Relaxed structures from a DFT study of the reaction WCl5 → WCl4* + Cl* (dissociative adsorption) on bare Pt(111)

They can include metastable forms and reference structures, such as a clean host or a free molecule. Learned potentials proposed many of the starting structures, and made any amorphous part.

A slab (Cl5Pt64W, net moment 1.3 μB), relaxed in r2SCAN+rVV10 with the first 32 atoms held:
70
Lattice="11.1024 0 0 -5.5512 9.615 0 0 0 25" pbc="T T F"
Pt 0 1.603 6
Pt 2.776 1.603 6
Pt 5.551 1.603 6
Pt 8.327 1.603 6
Pt -1.388 4.006 6
Pt 1.388 4.006 6
Pt 4.163 4.006 6
Pt 6.939 4.006 6
Pt -2.776 6.41 6
Pt 0 6.41 6
Pt 2.776 6.41 6
Pt 5.551 6.41 6
Pt -4.163 8.814 6
Pt -1.388 8.814 6
Pt 1.388 8.814 6
Pt 4.163 8.814 6
Pt 1.388 0.801 8.266
Pt 4.163 0.801 8.266
Pt 6.939 0.801 8.266
Pt 9.715 0.801 8.266
Pt 0 3.205 8.266
Pt 2.776 3.205 8.266
Pt 5.551 3.205 8.266
Pt 8.327 3.205 8.266
Pt -1.388 5.609 8.266
Pt 1.388 5.609 8.266
Pt 4.163 5.609 8.266
Pt 6.939 5.609 8.266
Pt -2.776 8.012 8.266
Pt 0 8.012 8.266
Pt 2.776 8.012 8.266
Pt 5.551 8.012 8.266
Pt 5.553 0.03 10.546
Pt 1.375 2.395 10.486
Pt 4.157 2.409 10.505
Pt 9.697 2.394 10.496
Pt -0.012 4.812 10.49
Pt 2.778 4.798 10.505
Pt 8.306 4.789 10.518
Pt -1.381 7.216 10.474
Pt 1.415 7.197 10.546
Pt 6.914 7.202 10.518
Pt -2.777 9.602 10.49
Pt 2.761 9.607 10.493
Pt 5.535 9.605 10.496
Pt 6.912 2.417 10.568
Pt 5.572 4.819 10.588
Pt 4.162 7.181 10.569
Pt -2.742 6.428 12.743
Pt -0.028 1.586 12.788
Pt 2.712 1.577 12.761
Pt 8.325 1.561 12.779
Pt -1.371 3.982 12.765
Pt 1.336 3.961 12.759
Pt 4.106 3.972 12.785
Pt -0.048 6.399 12.793
Pt -4.175 8.838 12.765
Pt -1.422 8.776 12.795
Pt 1.364 8.8 12.806
Pt 4.128 8.833 12.779
Pt 5.478 1.533 12.886
Pt 6.962 3.989 12.931
Pt 2.68 6.381 12.884
Pt 5.548 6.439 12.931
W 5.174 4.591 14.979
Cl 4.988 2.08 15.167
Cl 2.907 5.684 15.166
Cl 7.494 4.049 15.298
Cl 5.866 6.869 15.298
Cl 4.859 4.407 17.262

A slab (Cl5Pt64W, net moment 1.2 μB), relaxed in r2SCAN+rVV10 with the first 32 atoms held:
70
Lattice="11.1024 0 0 -5.5512 9.615 0 0 0 25" pbc="T T F"
Pt 0 1.603 6
Pt 2.776 1.603 6
Pt 5.551 1.603 6
Pt 8.327 1.603 6
Pt -1.388 4.006 6
Pt 1.388 4.006 6
Pt 4.163 4.006 6
Pt 6.939 4.006 6
Pt -2.776 6.41 6
Pt 0 6.41 6
Pt 2.776 6.41 6
Pt 5.551 6.41 6
Pt -4.163 8.814 6
Pt -1.388 8.814 6
Pt 1.388 8.814 6
Pt 4.163 8.814 6
Pt 1.388 0.801 8.266
Pt 4.163 0.801 8.266
Pt 6.939 0.801 8.266
Pt 9.715 0.801 8.266
Pt 0 3.205 8.266
Pt 2.776 3.205 8.266
Pt 5.551 3.205 8.266
Pt 8.327 3.205 8.266
Pt -1.388 5.609 8.266
Pt 1.388 5.609 8.266
Pt 4.163 5.609 8.266
Pt 6.939 5.609 8.266
Pt -2.776 8.012 8.266
Pt 0 8.012 8.266
Pt 2.776 8.012 8.266
Pt 5.551 8.012 8.266
Pt 8.319 0.02 10.528
Pt 1.366 2.397 10.512
Pt 4.153 2.403 10.487
Pt 9.684 2.382 10.548
Pt -0.031 4.791 10.498
Pt 2.774 4.811 10.48
Pt 5.564 4.792 10.528
Pt 8.291 4.793 10.548
Pt -1.405 7.198 10.511
Pt 1.389 7.209 10.48
Pt 4.173 7.218 10.48
Pt -2.784 9.611 10.505
Pt -0.006 9.608 10.487
Pt -0.002 0.027 10.563
Pt 6.941 2.406 10.558
Pt -4.141 7.198 10.564
Pt 2.775 1.599 12.782
Pt 5.481 1.565 12.756
Pt -1.359 4.025 12.786
Pt 1.404 4.038 12.75
Pt 4.112 4.001 12.767
Pt 0.032 6.412 12.75
Pt 2.771 6.41 12.788
Pt 5.501 6.428 12.787
Pt -4.172 8.812 12.812
Pt -1.394 8.82 12.782
Pt 1.355 8.776 12.767
Pt 4.151 8.766 12.786
Pt 0.039 1.588 12.888
Pt 8.312 1.556 12.924
Pt 6.888 4.022 12.924
Pt -2.772 6.455 12.888
W 8.664 3.402 14.976
Cl -0.156 2.322 15.158
Cl -2.232 5.919 15.157
Cl 7.983 1.126 15.298
Cl 6.353 3.953 15.298
Cl 8.991 3.589 17.26

A slab (Cl5Pt64W, net moment 0.8 μB), relaxed in r2SCAN+rVV10 with the first 32 atoms held:
70
Lattice="11.1024 0 0 -5.5512 9.615 0 0 0 25" pbc="T T F"
Pt 0 1.603 6
Pt 2.776 1.603 6
Pt 5.551 1.603 6
Pt 8.327 1.603 6
Pt -1.388 4.006 6
Pt 1.388 4.006 6
Pt 4.163 4.006 6
Pt 6.939 4.006 6
Pt -2.776 6.41 6
Pt 0 6.41 6
Pt 2.776 6.41 6
Pt 5.551 6.41 6
Pt -4.163 8.814 6
Pt -1.388 8.814 6
Pt 1.388 8.814 6
Pt 4.163 8.814 6
Pt 1.388 0.801 8.266
Pt 4.163 0.801 8.266
Pt 6.939 0.801 8.266
Pt 9.715 0.801 8.266
Pt 0 3.205 8.266
Pt 2.776 3.205 8.266
Pt 5.551 3.205 8.266
Pt 8.327 3.205 8.266
Pt -1.388 5.609 8.266
Pt 1.388 5.609 8.266
Pt 4.163 5.609 8.266
Pt 6.939 5.609 8.266
Pt -2.776 8.012 8.266
Pt 0 8.012 8.266
Pt 2.776 8.012 8.266
Pt 5.551 8.012 8.266
Pt 2.757 0.015 10.497
Pt 5.538 0.024 10.525
Pt 11.079 0.014 10.504
Pt 4.155 2.413 10.548
Pt 6.912 2.407 10.527
Pt 9.688 2.399 10.518
Pt -2.772 4.812 10.482
Pt 0.016 4.801 10.483
Pt 5.532 4.822 10.498
Pt -1.387 7.211 10.482
Pt 1.382 7.24 10.518
Pt 4.143 7.23 10.505
Pt 6.932 7.219 10.489
Pt 8.292 0.022 10.584
Pt 1.402 2.4 10.553
Pt 2.789 4.804 10.552
Pt 6.955 4.094 12.722
Pt -1.449 8.767 12.721
Pt -0.032 1.627 12.805
Pt 1.343 4.043 12.815
Pt -1.383 4.056 12.78
Pt -2.803 6.434 12.782
Pt -0.033 6.395 12.779
Pt 2.748 6.442 12.804
Pt 5.533 6.47 12.776
Pt -4.216 8.814 12.775
Pt 4.151 8.833 12.806
Pt 2.702 1.6 12.865
Pt 5.528 1.621 12.859
Pt 8.342 1.671 12.87
Pt 4.138 4.088 12.866
Pt 1.345 8.786 12.871
Cl 3.158 1.112 15.229
W 5.541 1.633 15.24
Cl 4.804 3.946 15.239
Cl 7.892 2.162 15.272
Cl 0.709 8.936 15.259
Cl 5.466 1.629 17.542

A slab (Cl5Pt64W, net moment 1.3 μB), relaxed in r2SCAN+rVV10 with the first 32 atoms held:
70
Lattice="11.1024 0 0 -5.5512 9.615 0 0 0 25" pbc="T T F"
Pt 0 1.602 6
Pt 2.776 1.602 6
Pt 5.551 1.602 6
Pt 8.327 1.602 6
Pt -1.388 4.006 6
Pt 1.388 4.006 6
Pt 4.163 4.006 6
Pt 6.939 4.006 6
Pt -2.776 6.41 6
Pt 0 6.41 6
Pt 2.776 6.41 6
Pt 5.551 6.41 6
Pt -4.163 8.814 6
Pt -1.388 8.814 6
Pt 1.388 8.814 6
Pt 4.163 8.814 6
Pt 1.388 0.801 8.266
Pt 4.163 0.801 8.266
Pt 6.939 0.801 8.266
Pt 9.715 0.801 8.266
Pt 0 3.205 8.266
Pt 2.776 3.205 8.266
Pt 5.551 3.205 8.266
Pt 8.327 3.205 8.266
Pt -1.388 5.609 8.266
Pt 1.388 5.609 8.266
Pt 4.163 5.609 8.266
Pt 6.939 5.609 8.266
Pt -2.776 8.012 8.266
Pt 0 8.012 8.266
Pt 2.776 8.012 8.266
Pt 5.551 8.012 8.266
Pt -0.004 0.013 10.487
Pt 2.779 0.013 10.487
Pt 5.554 0.003 10.48
Pt 8.323 0.003 10.48
Pt -1.392 2.429 10.51
Pt 1.387 2.418 10.504
Pt 4.167 2.429 10.51
Pt 6.939 2.442 10.497
Pt -2.772 4.849 10.547
Pt 5.546 4.849 10.547
Pt -1.409 7.212 10.528
Pt 1.387 7.203 10.48
Pt 4.184 7.212 10.528
Pt -0.025 4.799 10.563
Pt 2.8 4.799 10.564
Pt -4.164 7.212 10.559
Pt 5.566 1.584 12.749
Pt 8.31 1.583 12.749
Pt 0.005 1.615 12.781
Pt 2.769 1.615 12.781
Pt 1.386 4.026 12.811
Pt 6.938 3.981 12.784
Pt 0.036 6.455 12.786
Pt 2.737 6.455 12.786
Pt 1.387 8.827 12.787
Pt -4.164 8.904 12.758
Pt -1.371 8.872 12.767
Pt 4.144 8.872 12.767
Pt -1.352 3.992 12.886
Pt 4.125 3.992 12.886
Pt -2.741 6.459 12.925
Pt 5.514 6.458 12.925
W 6.938 5.224 14.976
Cl -2.084 3.793 15.154
Cl 4.859 3.791 15.154
Cl -2.536 6.952 15.299
Cl 5.308 6.951 15.299
Cl 6.938 4.837 17.258

A slab (Cl5Pt64W), relaxed in r2SCAN+rVV10 with the first 32 atoms held:
70
Lattice="11.1024 0 0 -5.5512 9.615 0 0 0 25" pbc="T T F"
Pt 0 1.603 6
Pt 2.776 1.603 6
Pt 5.551 1.603 6
Pt 8.327 1.603 6
Pt -1.388 4.006 6
Pt 1.388 4.006 6
Pt 4.163 4.006 6
Pt 6.939 4.006 6
Pt -2.776 6.41 6
Pt 0 6.41 6
Pt 2.776 6.41 6
Pt 5.551 6.41 6
Pt -4.163 8.814 6
Pt -1.388 8.814 6
Pt 1.388 8.814 6
Pt 4.163 8.814 6
Pt 1.388 0.801 8.266
Pt 4.163 0.801 8.266
Pt 6.939 0.801 8.266
Pt 9.715 0.801 8.266
Pt 0 3.205 8.266
Pt 2.776 3.205 8.266
Pt 5.551 3.205 8.266
Pt 8.327 3.205 8.266
Pt -1.388 5.609 8.266
Pt 1.388 5.609 8.266
Pt 4.163 5.609 8.266
Pt 6.939 5.609 8.266
Pt -2.776 8.012 8.266
Pt 0 8.012 8.266
Pt 2.776 8.012 8.266
Pt 5.551 8.012 8.266
Pt -1.388 2.412 10.509
Pt 1.396 2.413 10.498
Pt 4.165 2.41 10.493
Pt 6.949 2.403 10.5
Pt -2.772 4.822 10.539
Pt -0.015 4.797 10.549
Pt 2.781 4.821 10.497
Pt -4.166 7.215 10.52
Pt -1.394 7.206 10.532
Pt 1.395 7.213 10.494
Pt 4.163 7.218 10.53
Pt -2.795 9.61 10.523
Pt 0.012 9.608 10.487
Pt 5.548 9.61 10.528
Pt 8.364 0.009 10.573
Pt 5.572 4.82 10.553
Pt 8.344 1.483 12.786
Pt 0.047 1.626 12.766
Pt 2.787 1.606 12.8
Pt 5.529 1.591 12.758
Pt 1.446 4.011 12.809
Pt 4.125 4.012 12.801
Pt 6.83 4.049 12.775
Pt -1.265 4.066 12.798
Pt 2.76 6.398 12.813
Pt -2.744 6.463 12.833
Pt 0.05 6.455 12.803
Pt 1.381 8.781 12.802
Pt -1.369 8.859 12.786
Pt 5.531 6.429 12.877
Pt -4.151 8.843 12.863
Pt 4.194 8.78 12.949
Cl 8.344 3.184 14.548
W 5.594 8.026 14.969
Cl -3.22 6.734 15.14
Cl 3.772 9.063 15.917
Cl -4.211 9.572 16.028
Cl 4.95 6.131 16.053

A slab (Cl5Pt64W), relaxed in r2SCAN+rVV10 with the first 32 atoms held:
70
Lattice="11.1024 0 0 -5.5512 9.615 0 0 0 25" pbc="T T F"
Pt 0 1.603 6
Pt 2.776 1.603 6
Pt 5.551 1.603 6
Pt 8.327 1.603 6
Pt -1.388 4.006 6
Pt 1.388 4.006 6
Pt 4.163 4.006 6
Pt 6.939 4.006 6
Pt -2.776 6.41 6
Pt 0 6.41 6
Pt 2.776 6.41 6
Pt 5.551 6.41 6
Pt -4.163 8.814 6
Pt -1.388 8.814 6
Pt 1.388 8.814 6
Pt 4.163 8.814 6
Pt 1.388 0.801 8.266
Pt 4.163 0.801 8.266
Pt 6.939 0.801 8.266
Pt 9.715 0.801 8.266
Pt 0 3.205 8.266
Pt 2.776 3.205 8.266
Pt 5.551 3.205 8.266
Pt 8.327 3.205 8.266
Pt -1.388 5.609 8.266
Pt 1.388 5.609 8.266
Pt 4.163 5.609 8.266
Pt 6.939 5.609 8.266
Pt -2.776 8.012 8.266
Pt 0 8.012 8.266
Pt 2.776 8.012 8.266
Pt 5.551 8.012 8.266
Pt 8.331 0.02 10.528
Pt 1.383 2.404 10.495
Pt 4.174 2.406 10.527
Pt 6.948 2.399 10.517
Pt 9.699 2.39 10.529
Pt 0.011 4.795 10.487
Pt 2.814 4.785 10.54
Pt 5.554 4.797 10.527
Pt -4.157 7.21 10.51
Pt -1.379 7.205 10.506
Pt 1.404 7.208 10.487
Pt 4.161 7.216 10.495
Pt -5.526 9.601 10.549
Pt -2.772 9.611 10.509
Pt 5.532 0.006 10.556
Pt 8.311 4.821 10.556
Pt 0.01 1.644 12.803
Pt 2.761 1.617 12.766
Pt -1.331 3.989 12.788
Pt 1.417 4.005 12.803
Pt -2.764 6.29 12.785
Pt 0.052 6.38 12.76
Pt 2.791 6.385 12.803
Pt 5.532 6.416 12.765
Pt 1.431 8.773 12.787
Pt 4.133 8.785 12.802
Pt -4.258 8.869 12.795
Pt -1.279 8.864 12.784
Pt 5.574 1.617 12.869
Pt 8.355 1.587 12.879
Pt 4.177 3.999 12.936
Pt 6.938 3.98 12.87
Cl -2.77 8.008 14.562
W 5.571 3.195 14.961
Cl 7.858 1.87 15.167
Cl 3.746 4.254 15.882
Cl 4.902 1.311 16.05
Cl 6.87 4.712 16.053

A slab (Cl5Pt64W), relaxed in r2SCAN+rVV10 with the first 32 atoms held:
70
Lattice="11.1024 0 0 -5.5512 9.615 0 0 0 25" pbc="T T F"
Pt 0 1.603 6
Pt 2.776 1.603 6
Pt 5.551 1.603 6
Pt 8.327 1.603 6
Pt -1.388 4.006 6
Pt 1.388 4.006 6
Pt 4.163 4.006 6
Pt 6.939 4.006 6
Pt -2.776 6.41 6
Pt 0 6.41 6
Pt 2.776 6.41 6
Pt 5.551 6.41 6
Pt -4.163 8.814 6
Pt -1.388 8.814 6
Pt 1.388 8.814 6
Pt 4.163 8.814 6
Pt 1.388 0.801 8.266
Pt 4.163 0.801 8.266
Pt 6.939 0.801 8.266
Pt 9.715 0.801 8.266
Pt 0 3.205 8.266
Pt 2.776 3.205 8.266
Pt 5.551 3.205 8.266
Pt 8.327 3.205 8.266
Pt -1.388 5.609 8.266
Pt 1.388 5.609 8.266
Pt 4.163 5.609 8.266
Pt 6.939 5.609 8.266
Pt -2.776 8.012 8.266
Pt 0 8.012 8.266
Pt 2.776 8.012 8.266
Pt 5.551 8.012 8.266
Pt 0.02 0.002 10.52
Pt -1.381 2.411 10.498
Pt 1.386 2.413 10.495
Pt 4.174 2.412 10.505
Pt 6.944 2.411 10.495
Pt 0.003 4.818 10.495
Pt 2.802 4.799 10.543
Pt 5.559 4.832 10.543
Pt -4.152 7.214 10.526
Pt -1.383 7.212 10.527
Pt 1.393 7.212 10.497
Pt 4.183 7.206 10.534
Pt -2.77 9.602 10.522
Pt 2.78 9.607 10.488
Pt 5.534 0.012 10.581
Pt 8.318 4.814 10.556
Pt 2.746 1.611 12.743
Pt 5.582 1.506 12.778
Pt 0.009 1.611 12.805
Pt 8.381 1.595 12.766
Pt -1.329 4.012 12.806
Pt 1.36 4.016 12.802
Pt 7.056 4.035 12.781
Pt 4.076 4.074 12.79
Pt 0.028 6.394 12.798
Pt 2.778 6.449 12.803
Pt 1.45 8.777 12.806
Pt 4.16 8.848 12.796
Pt -2.751 6.433 12.886
Pt 5.598 6.468 12.902
Pt -1.358 8.788 12.876
Pt -4.169 8.851 12.861
Cl 5.535 3.147 14.568
W -4.153 7.362 14.953
Cl -1.843 8.562 15.173
Cl 5.041 6.411 15.825
Cl -2.958 5.751 16.035
Cl -4.748 9.249 16.087

A slab (Cl5Pt64W), relaxed in r2SCAN+rVV10 with the first 32 atoms held:
70
Lattice="11.1024 0 0 -5.5512 9.615 0 0 0 25" pbc="T T F"
Pt 0 1.602 6
Pt 2.776 1.602 6
Pt 5.551 1.602 6
Pt 8.327 1.602 6
Pt -1.388 4.006 6
Pt 1.388 4.006 6
Pt 4.163 4.006 6
Pt 6.939 4.006 6
Pt -2.776 6.41 6
Pt 0 6.41 6
Pt 2.776 6.41 6
Pt 5.551 6.41 6
Pt -4.163 8.814 6
Pt -1.388 8.814 6
Pt 1.388 8.814 6
Pt 4.163 8.814 6
Pt 1.388 0.801 8.266
Pt 4.163 0.801 8.266
Pt 6.939 0.801 8.266
Pt 9.715 0.801 8.266
Pt 0 3.205 8.266
Pt 2.776 3.205 8.266
Pt 5.551 3.205 8.266
Pt 8.327 3.205 8.266
Pt -1.388 5.609 8.266
Pt 1.388 5.609 8.266
Pt 4.163 5.609 8.266
Pt 6.939 5.609 8.266
Pt -2.776 8.012 8.266
Pt 0 8.012 8.266
Pt 2.776 8.012 8.266
Pt 5.551 8.012 8.266
Pt 2.772 0.014 10.539
Pt 8.322 0.012 10.497
Pt 1.394 2.397 10.532
Pt 4.166 2.406 10.519
Pt 6.939 2.41 10.529
Pt 9.707 2.405 10.494
Pt -0.012 4.799 10.487
Pt 2.794 4.802 10.523
Pt 5.555 4.802 10.527
Pt -4.163 7.218 10.509
Pt -1.398 7.209 10.5
Pt 1.386 7.217 10.493
Pt 4.156 7.22 10.498
Pt -5.536 9.603 10.549
Pt 5.53 0.011 10.552
Pt 8.29 4.816 10.573
Pt -0.05 1.645 12.802
Pt 8.343 1.588 12.812
Pt 2.745 1.654 12.834
Pt -1.382 3.972 12.802
Pt 1.368 4.049 12.784
Pt -2.793 6.288 12.788
Pt 0.022 6.397 12.757
Pt 2.764 6.412 12.799
Pt 5.505 6.431 12.765
Pt 1.426 8.817 12.8
Pt 4.105 8.816 12.808
Pt -4.286 8.871 12.798
Pt -1.279 8.853 12.773
Pt 5.572 1.619 12.875
Pt 4.152 4.033 12.86
Pt 6.908 3.97 12.951
Cl -2.792 7.991 14.549
W 5.511 3.207 14.967
Cl 3.218 1.927 15.14
Cl 7.333 4.231 15.927
Cl 6.148 1.306 16.048
Cl 4.219 4.766 16.014
